According to DFT-r2SCAN, Ag2CdSiSe3Te (Cm) (at 0.5 GPa) has a calculated direct gap Eg,dir of 0.733 eV. According to DFT-r2SCAN, SnB2O3F2 (P31m) has an incompressibility of 69 GPa. At the PBEsol+DMFT level, CoAgInBi (Pmn21) (-1.5% uniaxial strain along [100]) shows a maximum dynamically screened moment of a d shell in the paramagnetic state of 0.358 μB, a largest instantaneous d-shell magnetic moment of 1.411 μB and a quasiparticle mass enhancement of 1.554. At the DFT-r2SCAN level, Mn7Sn (Fm-3m) shows an atomic volume of 16.2 A^3/atom.